* Ca2SiO4 (space group Fd-3m): HSE06 with spin-orbit coupling where it matters, at 300 K m*$_{DOS}$,e (HSE06) 0.61 m_e
* Y3Sc2Sb3 (space group P63/mcm): r2SCAN enthalpy of formation -1.07 eV/atom
* pyrochlore Hg$_2$Nb$_2$O$_7$: HSE06 total magnetic moment per atom 0.00 μ_B/atom
* ordered Mg$_{0.75}$Cd$_{0.25}$Se (space group P-43m): r2SCAN+rVV10 ρ 3.92 g cm⁻³, E$_{compound}$ − E$_{competing}$ phases 15 meV/atom, crystal binding energy relative to isolated atoms 3.46 eV/atom
* Zn$_3$InGaO$_6$ (space group R3m): HSE06 calculated E$_{gap}$ 2.80 eV; vs expt.: Zn3InGaO6 (amorphous): optical gap = 2.95 eV (298 K, nominal target composition, film Zn content differs, Tauc plot)
* Ta2CoSi2 (space group C2/m): r2SCAN enthalpy of formation -0.59 eV/atom
* Sr$_{15}$Ni$_{16}$MoO$_{48}$ (space group P1): r2SCAN+U ρ 5.37 g cm⁻³, E$_{compound}$ − E$_{competing}$ phases 91 meV/atom
* PtInSn (space group F-43m): r2SCAN ρ 10.70 g cm⁻³, E$_{compound}$ − E$_{competing}$ phases -8 meV/atom, crystal binding energy relative to isolated atoms 4.32 eV/atom, DOS(E$_F$) 0.30 per eV per atom
* AgIn$_3$Sb$_2$Te$_2$ (space group P-4m2): QSGW QSGW direct band gap 0.67 eV
* PtTe(211) (space group P4$_2$/m): r2SCAN+rVV10 E$_{surf}$ 0.99 J m-2
* Ca$_{11}$Al$_{14}$O$_{32}$ (space group C2), Y atom occupying a Ca lattice site ($\mathrm{Y_{Ca}}$): the study of a defect in HSE06 (with r2SCAN's lattice and size correction) HSE06 donor ionization energy 0.25 eV, HSE06 ionization energy of the deepest defect level, measured from the nearer band edge 0.25 eV
* Mg$_2$InTaO$_6$ (space group R3): r2SCAN calculated E$_{gap}$ 4.46 eV
* KYP2O7 (space group Cmcm): r2SCAN ρ 3.10 g cm⁻³, E$_{compound}$ − E$_{competing}$ phases 14 meV/atom, crystal binding energy relative to isolated atoms 5.78 eV/atom
* Ba$_3$Al$_2$O$_6$ (space group I4/mmm): r2SCAN+rVV10 ρ 5.80 g cm⁻³, E$_{compound}$ − E$_{competing}$ phases 124 meV/atom, crystal binding energy relative to isolated atoms 5.92 eV/atom
* W2Si (space group Fddd): PBEsol calculated E$_{gap}$ 0.00 eV
* Sr$_2$AgGe$_3$(011) (space group Fmmm): r2SCAN E$_{surf}$ 0.84 J m-2